First-principles data

- VTaC [P3m1]: PBE bulk modulus B 234 GPa
- MgCu2-type Pd2Ba: RPBE average DOS within approximately ±0.4 eV of the Fermi level 0.302 states/eV per atom
- MoWSi4, film, in (100) orientation,, t_film ≈ 9 Å, surface ∥ parent {110}_tet: PBE WF 4.28 eV
- Al12NbTaTi2 [Pmmm], neutral Al monovacancy (site 6 of 6), 32-atom supercell, elemental reference states: r²SCAN+rVV10 (remark: doubtful: it includes the strain energy of another functional's geometry) E_form 3.05 eV
- MnVP2 [Pmn21], (100) surface, 9.2 Å film: PBE (remark: doubtful) WF 4.33 eV
- Al4As3P [P-43m]: PBEsol+D3(BJ) ΔHf -0.40 eV per atom
- Al3Ga2InAs6(010) surface [Cm], slab thickness = 12.2 Å: PBEsol EA 4.30 eV
- PtK2C2 [P-3m1]: r²SCAN+rVV10 ΔHf -0.17 eV per atom
- BiTiLa2O6 [R3], Zr-for-Ti substitution, 1 out of 4: PBEsol calculated largest energy gap near the Fermi level 1.562 eV, calculated gap between the highest occupied and lowest unoccupied levels 0.478 eV
- PtGe2(010) surface [Pnnm], slab thickness = 12.4 Å: PBEsol WF 4.62 eV
- AlBN2, (11-20) film, about 7 Å thick (on the ordered crystal's own axes), with Sc for the outermost Al: PBEsol ionisation energy 3.32 eV
- Bi3Fe4Ta4Sb [P-43m]: LDA calculated band gap Eg 0.84 eV